Computed values

r2SCAN+U run on MnPbLiCl₆ [P3̄1c] finished: frequency of the uppermost Mn NQR line = 0.259 MHz, V_zz at the Cl nucleus = 13.4 ×10²¹ V/m², electric field gradient asymmetry η at the chlorine nucleus = 0.56, Cl quadrupolar coupling constant C_Q (absolute value) = 26.4 MHz, frequency of the uppermost Cl NQR line = 13.9 MHz
r2SCAN+U run on Cu₃Bi₄BaO₁₂ [Im3̄] finished: frequency of the uppermost O NQR line = 1.84 MHz
r²SCAN run on Co₄Y₃Ge₄ [I4̄3m] finished: frequency of the uppermost Ge NQR line = 8.49 MHz
r²SCAN run on CuBaLiAs₂ [I4̄m2] finished: frequency of the uppermost As NQR line = 114 MHz
r²SCAN run on TaLuRa₂O₆ [Fm3̄m] finished: frequency of the uppermost O NQR line = 0.100 MHz
r2SCAN+rVV10 run on TiAg₃S₄ [P4̄3m] finished: frequency of the uppermost S NQR line = 6.25 MHz
r2SCAN+rVV10 run on HgCs₂GeCl₆ [Fm3̄m] finished: frequency of the uppermost Cl NQR line = 14.9 MHz
r2SCAN+rVV10 run on GdLiCs₂I₆ [Fm3̄m] finished: frequency of the uppermost I NQR line = 71.9 MHz
r²SCAN run on CuRh₃Y₂ [R3̄m] finished: frequency of the uppermost Cu NQR line = 10.5 MHz
r²SCAN run on Ga₂Co₃CrV₂ [Pn3̄m] finished: frequency of the uppermost Ga NQR line = 5.30 MHz
r2SCAN+U+rVV10 run on MnFr₂Cl₆ [Fm3̄m] finished: frequency of the uppermost Cl NQR line = 19.7 MHz
r²SCAN run on Ni7Sn2GeAs2 [I4/mmm] finished: frequency of the uppermost As NQR line = 40.8 MHz
r²SCAN run on MgLi₆Br₂Cl₆ [Fm3̄m] finished: frequency of the uppermost Cl NQR line = 0.522 MHz
r²SCAN run on YMgCu2Si2 [P-3m1] finished: frequency of the uppermost Cu NQR line = 9.55 MHz, V_zz at the Si nucleus = 3.22 ×10²¹ V/m², electric field gradient asymmetry η at the silicon nucleus = 0.00
r2SCAN+rVV10 run on Be₂LiKCl₆ [R3̄] finished: frequency of the uppermost Cl NQR line = 9.39 MHz
r²SCAN run on SnTiBa₂O₆ [Fm3̄m] finished: frequency of the uppermost O NQR line = 1.29 MHz